cubic Mn3SeS3 [I-43m, no. 217]; r2SCAN; formation energy: -0.91 eV per atom
hexagonal YScIn [P63/mmc, no. 194]; r2SCAN; site moments (Y): 0.28 μB; site moments (Sc): 0.28 μB; site moments (In): -0.05 μB
bixbyite-type thulium(III) sulfide; r2SCAN (remark: 4f levels left out); energy above hull: 0.0 meV/atom; density: 5.92 g/cm³ [experimental value: Tm2S3 (Ho2S3 type, P21/m): density = 6.27 g/cm³]
orthorhombic La2Au2Sn [Immm, no. 71], Mössbauer signal from 119Sn nuclei; r2SCAN; isomer shift against CaSnO3 or SnO2 (Sn): 1.86 mm/s; quadrupole splitting (Sn): 1.23 mm/s; field gradient Vzz (Sn): -14.8 ×10²¹ V/m²; field gradient's asymmetry (Sn): 0.00